First-principles data

Within PBE0-D3(BJ)/SMD//B3LYP-D4, the reaction of the TiO₂ model cluster Ti(OH)₃-OTi(OH)₃ with two molecules of HF in water that breaks the Ti–O bond (3 more waters included explicitly, 1 mol dm⁻³ etchant with its components already associated, metal first takes up the new ligand) (remark: this method missed its lab check; includes the metal's uptake of water; the metal may hold too few waters; forms with a further bridge, which can be much lower, were left out) is found to have a Gibbs free energy of association of the separated reactants into the reactant complex at 25 °C of 0.0 kJ/mol, a ΔG of TS1 for Ti-F bond formation at 25 °C with respect to the separate reactants of 23.5 kJ/mol, a ΔG of the first intermediate (bond unbroken, new non-aqua ligand on the metal) vs. separated reactants at 25 °C of 17.5 kJ/mol, a free energy at 25 °C of the second activated complex (2 hydrogen transfers) relative to the sum of the individual reactant free energies of 18.2 kJ/mol, a G(INT2) − G(separated reactants) at 25 °C (bond intact, new non-aqua ligand on the metal) of -25.2 kJ/mol and a Gibbs free energy of the third transition state (Ti–F bond formation with 2 H transfers) relative to the separated reactants at 25 °C of -5.4 kJ/mol.
Within LC-ωPBE-D3(BJ)/SMD//B3LYP-D4, the aqueous cleavage of the Si-O bond of Si(OH)3-OB(OH)2 (a cluster model of borosilicate glass) by water (helped by H3PO4) (3 further explicit waters, etchant at 1 mol/L, associative path) (remark: this method missed its lab check) is found to have a Gibbs free energy of association of the separated reactants into the reactant complex at 25 °C of 20.4 kJ/mol, a ΔG of TS1 for Si-O bond formation at 25 °C with respect to the separate reactants of 70.7 kJ/mol, a free energy of intermediate 1 (adduct) at 25 °C with respect to the separated reactants of 56.3 kJ/mol, a free energy at 25 °C of the second activated complex (2 hydrogen transfers) relative to the sum of the individual reactant free energies of 66.2 kJ/mol, a Gibbs free energy of the second intermediate (adduct) relative to the separated reactants at 25 °C of 67.0 kJ/mol and a Gibbs free energy of TS3 (Si-O bond cleavage and H transfer) relative to the separated reactants at 25 °C of 65.8 kJ/mol.
the reaction of the OH⁻ anion with Ga(OH)₂(H₂O)–AsH₂ (model compound for GaAs) that cleaves the Ga–As linkage in water (reactants plus 3 explicit H2O, etchant conc. 1 M, hydrolysis route) was studied in PBE0-D3(BJ)/SMD//B3LYP-D4 (remark: this method missed its lab check; includes the metal's uptake of water; the metal may hold too few waters), where its Gibbs free energy of association of the separated reactants into the reactant complex at 25 °C equals -47.5 kJ/mol, its ΔG(TS1) vs. separated reactants (Ga-O forms, Ga-As breaks, 25 °C) equals 34.8 kJ/mol, its Gibbs energy of the intermediate relative to the separated reactants (with the bond broken and no new group other than water on the metal, 25 °C) equals 21.4 kJ/mol, its Gibbs free energy of the second transition state (H transfer) relative to the separated reactants at 25 °C equals 19.9 kJ/mol and its ΔG of the product complex vs. separated reactants (25 °C) equals -40.2 kJ/mol.
Within ωB97M-V/SMD//B3LYP-D4, the aqueous scission of the germanium–oxygen bond in Ge(OH)₃-OGe(OH)₃ (a molecular model for GeO₂) by HF in the presence of H₃O⁺ (associative reaction path, 1 M etchant as a preformed complex, 3 added explicit waters) (remark: this method missed its lab check) is found to have a Gibbs free energy of association of the separated reactants into the reactant complex at 25 °C of 21.4 kJ/mol, a ΔG of TS1 for Ge-F bond formation at 25 °C with respect to the separate reactants of 32.9 kJ/mol, a free energy of intermediate 1 (adduct) at 25 °C with respect to the separated reactants of 17.8 kJ/mol, a Gibbs free energy of the second intermediate (adduct) relative to the separated reactants at 25 °C of 6.6 kJ/mol, a ΔG(TS3, Ge–O cleavage) vs. separated reactants at 25 °C of 20.8 kJ/mol and a ΔG of the product complex vs. separated reactants (25 °C) of 18.4 kJ/mol.
Within r2SCAN-D4/SMD//B3LYP-D4, the aqueous Ga(OH)₂(H₂O)-NHGa(OH)₂(H₂O) + HCl reaction (Ga–N cleavage, GaN cluster model) (3 more waters included explicitly, 1 mol dm⁻³ etchant with its components already associated, metal first takes up the new ligand) (remark: this method missed its lab check; includes the metal's uptake of water; the metal may hold too few waters; forms with a further bridge, which can be much lower, were left out) is found to have a Gibbs free energy of association of the separated reactants into the reactant complex at 25 °C of -24.2 kJ/mol, a relative free energy of the pre-cleavage intermediate carrying a new non-aqua ligand on the metal (25 °C, sum of isolated reactants set to zero) of -52.5 kJ/mol, a free energy of the second transition state (Ga–N bond breaking) relative to the isolated reactants at 25 °C of 1.7 kJ/mol and a ΔG of the product complex vs. separated reactants (25 °C) of -64.3 kJ/mol.
the aqueous cleavage of the Ti-O bond of Ti(OH)3-OSi(OH)3 (a cluster model of a silicate of Ti) by F⁻ (3 further explicit waters, etchant at 1 mol/L, a path on which the metal first binds the new group) was studied in ωB97M-V/C-PCM//B3LYP-D4 (remark: this method missed its lab check; includes the metal's uptake of water; the metal may hold too few waters; forms with a further bridge, which can be much lower, were left out), where its Gibbs free energy of association of the separated reactants into the reactant complex at 25 °C equals -13.4 kJ/mol, its ΔG of TS1 for Ti-F bond formation at 25 °C with respect to the separate reactants equals 0.3 kJ/mol, its ΔG of the first intermediate (bond unbroken, new non-aqua ligand on the metal) vs. separated reactants at 25 °C equals -38.7 kJ/mol, its free energy at 25 °C of the second activated complex (2 hydrogen transfers) relative to the sum of the individual reactant free energies equals 5.6 kJ/mol, its G(INT2) − G(separated reactants) at 25 °C (bond intact, new non-aqua ligand on the metal) equals -10.2 kJ/mol and its ΔG(TS3, Ti–O cleavage) vs. separated reactants at 25 °C equals -4.1 kJ/mol.
Within PBE0-D3(BJ)/SMD//B3LYP-D4, the aqueous cleavage of the Ga-O bond of Ga(OH)2(H2O)-OZn(OH)(H2O)2 (a cluster model of an oxide of In, Ga, Zn or Sn, such as IGZO or ITO) by F⁻ (3 extra explicit H2O, [etchant] = 1 M, incoming ligand coordinates to the metal first) (remark: this method missed its lab check; includes the metal's uptake of water; the metal may hold too few waters; forms with a further bridge, which can be much lower, were left out) is found to have a Gibbs free energy of association of the separated reactants into the reactant complex at 25 °C of -1.6 kJ/mol, a ΔG of TS1 for Ga-F bond formation at 25 °C with respect to the separate reactants of 27.6 kJ/mol, a relative free energy of the pre-cleavage intermediate carrying a new non-aqua ligand on the metal (25 °C, sum of isolated reactants set to zero) of 5.8 kJ/mol, a free energy of the second transition state (Ga–O bond breaking) relative to the isolated reactants at 25 °C of 24.4 kJ/mol and a ΔG of the product complex vs. separated reactants (25 °C) of 13.9 kJ/mol.
the aqueous VO(OH)₂-OVO(OH)₂ + H₃PO₄ reaction (V–O cleavage, V₂O₅ cluster model) (3 extra explicit H2O, [etchant] = 1 M, incoming ligand coordinates to the metal first) was studied in ωB97M-V/SMD//B3LYP-D4 (remark: this method missed its lab check; includes the metal's uptake of water; the metal may hold too few waters; forms with a further bridge, which can be much lower, were left out), where its Gibbs free energy of association of the separated reactants into the reactant complex at 25 °C equals 36.1 kJ/mol, its ΔG of TS1 for V-O bond formation at 25 °C with respect to the separate reactants equals 41.7 kJ/mol, its ΔG of the first intermediate (bond unbroken, new non-aqua ligand on the metal) vs. separated reactants at 25 °C equals 5.8 kJ/mol, its G(INT2) − G(separated reactants) at 25 °C (bond intact, new non-aqua ligand on the metal) equals 37.4 kJ/mol, its ΔG(TS3, V–O cleavage) vs. separated reactants at 25 °C equals 49.2 kJ/mol and its ΔG of the product complex vs. separated reactants (25 °C) equals 33.3 kJ/mol.
the aqueous oxidation of the Ge-Si bond of Ge(SiH3)(OH)2-SiH3 (a cluster model of SiGe) by Cl2 (3 further explicit waters, etchant at 1 mol/L, one-step oxidation) was studied in LC-ωPBE-D3(BJ)/SMD//B3LYP-D4 (remark: this method missed its lab check), where its Gibbs free energy of association of the separated reactants into the reactant complex at 25 °C equals 15.8 kJ/mol, its G(TS) − G(separated reactants) at 25 °C for forming Ge-Cl and Si-Cl while breaking Ge-Si and Cl-Cl equals 92.4 kJ/mol and its ΔG of the product complex vs. separated reactants (25 °C) equals -359.7 kJ/mol.
HF-induced Si–Si bond scission in the silicon model cluster Si(SiH₃)₃–SiH₃ in the aqueous phase (associative attack at 1 molar etchant, with 3 more water molecules included explicitly) was studied in ωB97M-V/SMD//B3LYP-D4 (remark: this method missed its lab check), where its Gibbs free energy of association of the separated reactants into the reactant complex at 25 °C equals 31.9 kJ/mol, its ΔG of TS1 for Si-F bond formation at 25 °C with respect to the separate reactants equals 127.8 kJ/mol, its Gibbs free energy of the intermediate (adduct) relative to the separated reactants at 25 °C equals 105.8 kJ/mol, its Gibbs free energy of TS2 (Si–Si cleavage with 2 H transfers) relative to the separated reactants at 25 °C equals 142.1 kJ/mol and its ΔG of the product complex vs. separated reactants (25 °C) equals -27.5 kJ/mol.
Within ωB97M-V/SMD//B3LYP-D4, the attack of HF₂⁻, accompanied by NH₄⁺, that cleaves the Si–O bond of SiF₃-OSiH₃ (a molecular model of SiO₂) in water (associative reaction path, 1 M etchant as a preformed complex, 3 added explicit waters) (remark: this method missed its lab check) is found to have a Gibbs free energy of association of the separated reactants into the reactant complex at 25 °C of 18.7 kJ/mol, an activation free energy ΔG‡ from the isolated reactants to TS1 at 25 °C (H transfer with formation of the Si-F bond) of 21.1 kJ/mol, a free energy of intermediate 1 (adduct) at 25 °C with respect to the separated reactants of -19.3 kJ/mol, a G(TS2) − G(separated reactants) at 25 °C (TS2: Si–F formation + 3 H transfers) of 0.3 kJ/mol, a Gibbs free energy of the second intermediate (adduct) relative to the separated reactants at 25 °C of -39.0 kJ/mol and a ΔG(TS3, Si–O cleavage) vs. separated reactants at 25 °C of -18.6 kJ/mol.
Within LC-ωPBE-D3(BJ)/SMD//B3LYP-D4, Si–O bond cleavage in the low-k organosilicate cluster model Si(OSiH₃)₂(CH₃)–OSiH₃ by HF with HCl in aqueous solution (associative reaction path, 1 M etchant as a preformed complex, 3 added explicit waters) (remark: this method missed its lab check) is found to have a Gibbs free energy of association of the separated reactants into the reactant complex at 25 °C of 31.1 kJ/mol, a G(TS1) − ΣG(isolated reactants) at 25 °C (Si–F bond formation and 3 H transfers) of 81.5 kJ/mol, a free energy of intermediate 1 (adduct) at 25 °C with respect to the separated reactants of 59.6 kJ/mol, a Gibbs free energy of the second intermediate (adduct) relative to the separated reactants at 25 °C of 60.9 kJ/mol and a ΔG of the product complex vs. separated reactants (25 °C) of 22.6 kJ/mol.